First-principles data

We ran HSE06 ΔSCF on r²SCAN+rVV10 geometries on a C atom (in C12H21O5Ti; bonded to 3 H and O; one of 2 alike) of the adsorbed product of the step O-Ti(C5Me5)(OMe)2* + O3 → O-Ti(OMe)2(C5Me5O3)* (earlier: Ti(C5Me5)(OMe)3 binds at O-H and loses OMe as MeOH) on silanol-terminated SiO₂ (α-cristobalite, (101) face) with 4.9 single ≡Si–OH sites per nm² (adsorption density 0.61 nm⁻²) (remark: its lab check passed, but had no case like this; the product may have lower forms) and found that its BE(C 1s) relative to E_vac of the surface prior to adsorption (single-line experimental calibration) is 291.88 eV.

We ran PBEsol ΔSCF on r²SCAN+rVV10 geometries on a C atom (in C2H6Ga; bonded to 3 H and Ga; one of 2 alike) of the adsorbed product of the step O-H* + GaMe3 → O-GaMe2* + CH4 on hydroxylated m-HfO₂(1̄11) surface with terminal OH, bridging OH and H₂O coverages of 2.3, 2.3 and 2.3 nm⁻² (adsorption density 0.76 nm⁻²) (remark: its lab check passed, but had no case like this; the product may have lower forms) and found that its BE(C 1s) relative to E_vac of the surface prior to adsorption (single-line experimental calibration) is 288.69 eV.